Simulation summary

Formula  Space group  Case  Theory  Result
tungsten (W)  Im-3m, no. 229  solute In on the (110) surface, unreconstructed, with the step along [1-11], on the vicinal (5 4 -1) surface with terraces 11.6 Å wide, one In per 8.2 Å of step, with In in place of a top-layer W atom at the step's foot  DFT-PBEsol  vertical position with respect to the bulk-terminated step edge (positive upward) -1.45 Å; lateral offset from the unrelaxed step edge toward the lower terrace 1.73 Å; shortest indium-tungsten distance 2.71 Å
copper (Cu)  Fm-3m, no. 225  adsorbed atomic I on the (100) surface, unreconstructed, with the step along [011], on the vicinal (9 -1 1) surface with terraces 11.4 Å wide, one I per 7.6 Å of step, with I at the step, bonded to 2 Cu of the step's edge  DFT-PBEsol  vertical position with respect to the bulk-terminated step edge (positive upward) 1.80 Å; lateral offset from the unrelaxed step edge toward the lower terrace 1.10 Å; shortest iodine-copper distance 2.51 Å